Computed values

[r2SCAN] Sr2AuSi [Amm2]: V/N = 29.2 A^3/atom
[r2SCAN] Mg15V [P-6m2]: V/N = 22.0 A^3/atom
[r2SCAN] NpCoC2 [Amm2]: V/N = 12.4 A^3/atom
[r2SCAN] ZrFeAl3 [Pnma]: V/N = 16.4 A^3/atom